Computed values

LAK gives LuRhSn (P-62m) (r2SCAN-optimized geometry) a mean Fermi velocity vF of 4.96 ×10⁵ m/s.
r2SCAN meta-GGA gives tantalum dihydride (Fm-3m) (r2SCAN-optimized geometry) a mean Fermi velocity vF of 6.33 ×10⁵ m/s.
r²SCAN with spin–orbit coupling predicts that SrNiGe2 (Cmcm) (structure optimized with r2SCAN, axes chosen so that b > a > c) has a mean Fermi velocity vF of 5.77 ×10⁵ m/s.
LAK gives Lu2Ni3Si5 (Ibam) (structure optimized with r2SCAN, axes chosen so that b > a > c) a mean Fermi velocity vF of 5.45 ×10⁵ m/s.
LAK gives BaPtP (P2_13) (r2SCAN-optimized geometry) a mean Fermi velocity vF of 3.12 ×10⁵ m/s.
r²SCAN with spin–orbit coupling gives 1T-HfTe2 (P-3m1) (r2SCAN structure) (remark: without dispersion, so weakly bound layers or chains may lie too far apart; it has a gap, or nearly one, in some functional, so may be no metal; the lattice has imaginary phonons at 295 K in one or more functionals) a mean Fermi velocity vF of 4.31 ×10⁵ m/s.
LAK predicts that titanium tin carbide MAX phase (r2SCAN-optimized geometry) has a mean Fermi velocity vF of 6.00 ×10⁵ m/s.
LAK gives Ca3Au (Pnma) (structure optimized with r2SCAN, axes chosen so that b > a > c) a mean Fermi velocity vF of 3.92 ×10⁵ m/s.
r2SCAN meta-GGA predicts that Chevrel-phase lanthanum molybdenum sulfide (r2SCAN-optimized geometry) has a mean Fermi velocity vF of 1.66 ×10⁵ m/s.
r2SCAN meta-GGA predicts that L10 CuAu (P4/mmm) (r2SCAN structure) (remark: the lattice has imaginary phonons at 295 K in one or more functionals) has a mean Fermi velocity vF of 12.4 ×10⁵ m/s.
r2SCAN meta-GGA predicts that SrGa2H2 (P-3m1) (r2SCAN-optimized geometry) (remark: its Fermi surface is small, so slight doping could change this greatly) has a mean Fermi velocity vF of 5.47 ×10⁵ m/s.
r²SCAN with spin–orbit coupling gives L12 TiPd3 (Pm-3m) (r2SCAN-optimized geometry) a mean Fermi velocity vF of 4.55 ×10⁵ m/s.
HSE06 hybrid DFT predicts that La7Ni3 (P6_3mc) (r2SCAN-optimized geometry) has a mean Fermi velocity vF of 2.51 ×10⁵ m/s.
DFT (PBEsol) predicts that Ca2Hg (Pnma) (DFT-r2SCAN optimised structure, b0 < a0 < c0) has a mean Fermi velocity vF of 3.41 ×10⁵ m/s.
r²SCAN with spin–orbit coupling gives Hf2CuSb3 (P-4m2) (r2SCAN structure) a mean Fermi velocity vF of 5.50 ×10⁵ m/s.
r²SCAN with spin–orbit coupling gives L12 zirconium trialuminide (r2SCAN-optimized geometry) a mean Fermi velocity vF of 9.18 ×10⁵ m/s.